Computed values

crystal, symmetry, functional, energy of formation [eV per atom]
ordered LiI₀.₅Br₀.₅, No. 122, r2SCAN, -1.56
K₂MgPd₂, No. 129, r2SCAN, -0.28
SrB6O10, P1, r²SCAN+rVV10, -2.71
HfSn, No. 198, PBEsol, -0.34
CsMg2SbH2, P-3m1, r²SCAN+rVV10, -0.42
Si₂SBr₂, No. 63, r²SCAN+rVV10, -0.61
ScAsTe, No. 129, r²SCAN+rVV10, -1.12
SrPt, No. 194, PBE, -0.81
Ta₂HSe₄, No. 160, PBE, -0.78
GaSn₂TaO₆, No. 146, r²SCAN+rVV10, -2.16
Ti₅Al₂C₃, No. 166, r2SCAN, -0.85
Ca₂ScSi₂, No. 127, r2SCAN, -0.54